First-principles data

HSE06 ΔSCF run on SiO₂/4H-SiC structure with polar interfaces, C atom (bonded to 2 H at 1.08 to 1.09 Å and 2 Si at 1.95 to 1.98 Å; bonded to the added H; 0.7 Å into the amorphous SiO2 from the interface at the Si face (0001) of 4H-SiC) at interstitial H (charge 0; spin moment 1 μB; 1.2 Å into the amorphous SiO2 from the interface at the Si face (0001) of 4H-SiC) in a stack (remark: atoms' shifts narrowly missed their lab check; one small model of the interface; the mean of any spin-split line; includes this model's interface dipole) finished: C 1s core-level shift (CLS) referenced to the average binding energy inside the 4H-SiC with the defect absent = 0.23 eV
PBE0-D3(BJ)//ωB97X-D3(BJ) run on reaction Zr(N(CH₃)₂)4(g) + SiH₄(g) → Zr(N(CH₃)₂)3(SiH₃)(g) + HN(CH₃)₂(g) (remark: not checked against measurements) finished: activation enthalpy ΔH‡ at 298 K for the singlet pathway from isolated reactants = 85.4 kJ/mol
r2SCAN+rVV10//rev-vdW-DF2 run on splitting of surface-bound N2H4 into 2 surface-bound NH2 fragments on iridium(211) with a pre-existing fluorine coverage of 12.8 atoms per nm², 1.09 nm² cell (remark: the same calculation in rev-vdW-DF2 missed its lab check on clean surfaces' barriers; the layer rearranges into a higher form than its reference, and a lower one may exist; any barrier to entering the layer is left out) finished: transition-state energy referenced to the vapour-phase reactant = -2.19 eV
r2SCAN run on BN (F-43m), N on B's site at the perfect screw dislocation, Burgers vector 1/2⟨110⟩, line along ⟨110⟩, lowest core structure found, one defect per 10.2 Å of line (remark: this method missed its lab check in Si) finished: binding energy to the dislocation (positive = attractive) at a Fermi level 1.66 eV above the VBM = 3.79 eV, binding energy to the dislocation (positive = attractive) at a Fermi level 3.68 eV above the VBM = 6.06 eV
r2SCAN+rVV10//rev-vdW-DF2 run on Ni(Me-amd)2 adsorbed on Al/Ni-terminated NiAl(110) precovered with 2.4 Me-amd per nm², 1.64 nm² cell, Me-amd: N,N'-dimethylacetamidinate (remark: the same calculation in rev-vdW-DF2 missed its lab check on clean surfaces; an adsorbed state may be short-lived) finished: binding energy to the surface (negative if bound) = -1.98 eV
DD-r2SCAN run on monoclinic ZrO₂, Pt substituting for Zr (Pt_Zr), total magnetic moment 0 μB for q = 0 and 1 μB for q = -1 (remark: one charge is never the lowest (negative U); such values missed their lab check) finished: structural relaxation energy of the q = 0 state from the atomic positions of the q = -1 state = 1.55 eV, dimensionless Huang–Rhys coupling constant S for the defect relaxing in charge state 0 from its charge -1 geometry = 28, effective phonon energy at charge 0, 0/-1 configuration coordinate = 52 meV, structural relaxation energy of the q = -1 state from the atomic positions of the q = 0 state = 1.45 eV, dimensionless Huang–Rhys coupling constant S for the defect relaxing in charge state -1 from its charge 0 geometry = 31, effective phonon energy at charge -1, 0/-1 configuration coordinate = 42 meV
rev-vdW-DF2 run on CH₃CHOH on the (110) surface of molybdenum precovered with 5.3 iodine atoms per nm², cell cross-section 1.12 nm^2 (remark: the layer rearranges into a higher form than its reference, and a lower one may exist) finished: d_O–H of the adsorbed species = 0.98 Å
ωB97M-V//ωB97X-D3(BJ) run on gaseous Co(OH)(CO)2 (remark: the singlet is spin-contaminated, so the true gap may be twice this) finished: energy of the singlet state with respect to the triplet state = 40.5 kJ/mol
PBEsol run on (101) surface of α-cristobalite SiO₂ with 4.9 Q³ silanols/nm², band of the antisymmetric Si-O stretch of O bonded to two Si (one mode per cell) at the reacting site after the step O-H* + SiMe3(OEt) → O-SiMe2(OEt)* + CH4, supercell cross-section 1.6 nm² (remark: the product may have lower forms) finished: average length of the stretching bonds = 1.617 Å
ωB97M-V/SMD//B3LYP-D4 run on splitting of Si(OSiH₃)₂(OH)-OH (model cluster for SiO₂) at its Si–O bond by the HF₂⁻ anion together with the NH₄⁺ cation in aqueous medium, associative route in 1 M pre-associated etchant with 3 extra explicit solvent waters (remark: this method missed its lab check) finished: electronic energy of the third transition state (Si–O bond breaking) with respect to the separated reactants = -44.8 kJ/mol, ΔEel(separated reactants → product complex) = -58.0 kJ/mol
HSE06-D3(BJ)//r2SCAN+rVV10 run on hydroxylated m-HfO₂(-111) (2.3 terminal OH, 2.3 bridging OH and 2.3 H₂O nm⁻²), reaction O-H* + HfCl4 → O-HfCl3* + HCl (first ligand exchange), slab area 1.31 nm² per cell finished: calculated energy gap of the unreacted thin slab including surface states = 5.85 eV, vacuum-aligned highest occupied eigenvalue of the initial slab = -7.28 eV, pre-reaction slab LUMO (vs. vacuum) = -1.43 eV
LC-ωPBE-D3(BJ)/SMD//B3LYP-D4 run on the aqueous cleavage of the Si-Ge bond of SiH(GeH3)2-GeH3 (a cluster model of SiGe) by HF with H3O⁺, 3 further explicit waters, etchant at 1 mol/L, its parts already together, direct path with no adduct (remark: this method missed its lab check) finished: G(reactant complex) − G(separated reactants) at 25 °C = 29.3 kJ/mol, Gibbs free energy of the transition state (Si–F formation, Si–Ge cleavage, 3 H transfers) relative to the separated reactants at 25 °C = 151.6 kJ/mol, product-complex free energy at 25 °C, referenced to the free reactants = -24.7 kJ/mol
rev-vdW-DF2 run on single F dopant replacing a host atom 4.4 Å under the Ru(10-11) surface (remark: this method missed its lab check on pure metals) finished: F_Ru defect formation energy with chemical potentials fixed by gas-phase HF minus ½ H₂ for F and the elemental solid for Ru = 4.46 eV
r2SCAN run on ScAl (Pm-3m, No. 221), unsupported 0.68-nm-thick nanosheet with (111) faces, made, 7 atomic planes thick, aluminum outermost on each side finished: optimized spacing between layers 1 and 2, counted from the top surface = 0.751 Å, optimized spacing between layers 2 and 3, counted from the top surface = 0.944 Å, optimized spacing between layers 3 and 4, counted from the top surface = 1.104 Å
r2SCAN+rVV10 run on polar orthorhombic (Pca21) HfO2 with N on 3.12% of the anion sites and compensating vacancies on 1.56% of the O sites, (111) film at -2% biaxial strain, Hf32O61N2 cell, uniform polarization reversal with oxygen crossing the cation planes, through Pbcm (remark: this method missed its lab check; real films switch at far lower fields) finished: intrinsic switching field from the maximum slope of the energy path, forward = 19.4 MV/cm, intrinsic coercive field from max. dE/dP along the path, backward switching = 19.0 MV/cm
LDA on r2SCAN+rVV10 geometries run on a free-standing (101) film of 6 cation layers cut from tetragonal (P42/nmc) Hf0.5Zr0.5O2, indexed on a 3.6 × 3.6 × 5.2 Å cell, Hf and Zr in alternate planes, bare, doped with 1 La for Hf and 1 F for O per 45 Å² cell, dopants in the outermost cation layer (remark: not checked against measurements; the doped film is only metastable) finished: solution energy of lanthanum for host + hexagonal La₂O₃ + HF → La-doped host + monoclinic HfO₂ + H₂O = -3.102 eV per La, vacuum-level step change ΔΔE_vac (doped minus undoped, dopant side minus opposite side) = -0.45 eV
PBEsol ΔSCF on r2SCAN+rVV10 geometries run on bare Co(0001) surface, C atom (in C2H6Al; bonded to 3 H and Al; one of 2 alike) of the adsorbed product of the step AlMe3 → AlMe2* + Me*, surface coverage 1.19 nm⁻² (remark: not checked against measurements; the product may have lower forms) finished: C 1s CLS (reference: C bonded to 3 H and Al in TMAl gas, WF of the adsorbate-free surface added) = -1.35 eV
HSE06 run on Si, Te–In complex (Te_Si–In_Si), total magnetic moment 0 μB for q = +1 and 1 μB for q = 0 (remark: depends on the cell's size; from an extrapolated curve; such barriers missed their lab check, and real ones can be far lower) finished: Eb,n (classical, CC diagram, q = +1 before capture) = 0.03 eV
r2SCAN run on TaN (P-6m2), Sc migration by the vacancy mechanism, on Ta's site, paired with a vacancy of Ta (remark: this method missed its lab check) finished: Ea for diffusion at constant cv = 3.30 eV
ωB97M-V//ωB97X-D3(BJ) run on gaseous RhO(hfac)(CO), hfac: hexafluoroacetylacetonate finished: lowest-energy spin multiplicity = 3
DD-RSH-CAM run on YAl₃N₄ (Cm, No. 8), vanadium substituting for Y, atomically ordered alloy (remark: this method missed its lab check on levels) finished: full width at half maximum of the emission band at room temperature for hole capture at charge 0 = 0.67 eV
r2SCAN ΔSCF on r2SCAN+rVV10 geometries run on bare Cu(100) surface, Cl atom (bonded to Mo) of intact adsorbed MoO2Cl2, surface coverage 0.99 nm⁻² (remark: not checked against measurements; at best metastable, as a reacted form is lower; a charge-transfer final state, so the main line may lie higher) finished: Cl 2p3/2 binding energy shift relative to Cl bonded to Mo in gas-phase MoO₂Cl₂ (work function of the adsorbate-free surface added) = -3.52 eV, electronic relaxation part of the work-function-corrected chlorine 2p3/2 XPS shift vs. Cl attached to Mo in MoO₂Cl₂ vapour (Φ of the adsorbate-free surface added) = -2.37 eV
r2SCAN with semicore states run on amorphous InGaZnO4 (cooled at 3 K/ps), O atom (bonded to 2 In and 2 Zn at 2.02 to 2.12 Å), defect-free, quenched sample 6 (remark: such values missed their lab check; a learned potential made the glass) finished: oxygen-17 quadrupolar coupling C_Q = 2.98 MHz
r2SCAN run on fluorite CoSi₂ Σ5 (310)[001] symmetric tilt grain boundary with Mn replacing Si, boundary loaded with 1.12 solute atoms per nm² (remark: a lower structure may exist) finished: nearest-neighbour Mn–Co spacing (minimum) = 2.43 Å, nearest-neighbour Mn–Si spacing (minimum) = 2.45 Å, Bader charge qB of the Mn impurity = 0.76 e, normal expansion relative to the clean grain boundary = -0.02 Å, magnetic moment at the Mn solute site = 3.65 μ_B
HSE06 run on tetragonal (P42/nmc) ZrO2 with Sc on 6.25% of the cation sites and H on 3.12% of the anion sites, stress-free, one quasi-random Zr30Sc2O62H2 cell (remark: not checked against measurements) finished: calculated band-gap energy (counting any defect levels) = 5.36 eV
HSE06 ΔSCF on r2SCAN+rVV10 geometries run on clean (110)-oriented InAs surface, C atom (in C3H9Si; bonded to 3 H and Si; one of 3 alike) of the adsorbed product of the step SiMe3(NMe2) → SiMe3* + NMe2*, surface coverage 0.64 nm⁻² (remark: its lab check passed, but had no case like this; the product may have lower forms) finished: C 1s core-level binding energy (CLBE, from the surface's pre-adsorption vacuum level, aligned to one measured peak) = 288.76 eV
harmonic transition-state theory on r2SCAN+rVV10//rev-vdW-DF2 run on the reaction CCCHCHCO* → CHCHCC* + CO* on Rh(100) (remark: the same calculation in rev-vdW-DF2 missed its lab check on barriers) finished: log10 of the forward rate constant in s⁻¹ at 200 °C = 7.1, log10 of the forward rate constant in s⁻¹ at 300 °C = 8.4, log10 of the forward rate constant in s⁻¹ at 400 °C = 9.2, log10 of the backward rate constant in site⁻¹ s⁻¹ at 300 °C and unit coverages = 2.6
r2SCAN run on amorphous-phase Ga₂O₃, Ga atom (with a share of the trapped electrons; neighbours O at 1.89, 1.91 and 2.00 Å; nearest metal Ga at 2.46 Å; 2.48 Å from the defect) at interstitial H (charge -1; as a hydroxyl; nearest metals Ga at 2.5 Å, Ga at 2.6 Å, Ga at 3.1 Å, Ga at 3.1 Å and Ga at 3.2 Å) (remark: such values missed their lab check; a learned potential made the glass; metals trap two of the electrons; includes a lasting rearrangement of the glass) finished: ⁷¹Ga QCC (C_Q) = 30.6 MHz, asymmetry parameter of the nuclear quadrupole interaction = 0.48
HSE06 ΔSCF on r2SCAN geometries run on gallium zinc oxide (amorphous, 2 Ga per 1 Zn), O atom (neighbours Ga at 1.81 Å (which has 4 O), Ga at 1.86 Å (4 O), Zn at 1.91 Å (4 O)), no defects, quench #7 (remark: not checked against measurements; a learned potential made the glass) finished: O 1s binding energy relative to the average for oxygen in the defect-free film = 0.70 eV
HSE06 run on amorphous SiO₂ capped with amorphous Al₂O₃, O atom (bonded to 3 Al at 1.80 to 2.09 Å; 3.9 Å from the defect's centre; 2.7 Å into the amorphous Al2O3 from the interface) at interstitial H (charge +1; 0.1 Å into the amorphous Al2O3 from the interface) in a stack (remark: one small model of the interface; includes a wider rearrangement of the stack) finished: q_IAO(O) in the ground state = -0.90 e
HSE06 ΔSCF on r2SCAN+rVV10 geometries run on hydroxylated hexagonal La2O3(0001), with 10.0 OH per nm², surface O atom (bonded to 5 La; 3.4 Å below the adsorbate-free surface's top heavy atom) beside the adsorbed product of the step O-H* + O-AlMe2* → (O)2AlMe* + CH4 (earlier: AlMe3 monomer binds at O-H and loses Me as CH4), coverage 0.83 per nm² (remark: its lab check passed, but had no case like this; one of several forms of this termination; the surface is metastable, as it has a lower form; the substrate's O line converged slowly; the product may have lower forms; a little less sure, as it converged slowly) finished: ΔEB(O 1s) relative to the substrate line = -0.47 eV
r2SCAN+rVV10 run on vitreous Hf₂Si₂O₅N₂, reaction Hf-O + NH3 → Hf-NH2 + H-O of one molecule with one Hf-O bond, at one 1.96 Å Hf–O bond picked for a low product, with the attacked Hf bonded to 6 O, and the leaving O to 2 Hf at 147° to the bond, with the molecule next to it before reaction (remark: a learned potential made the glass; other bonds change too) finished: r(Hf_attacked–O_leaving) = 1.95 Å, d(Hf–N) between the attacked atom and the N from the molecule = 3.64 Å, distance of the transferred hydrogen atom from the molecule's nitrogen atom = 1.03 Å, O(leaving)–H(transferred) distance = 3.77 Å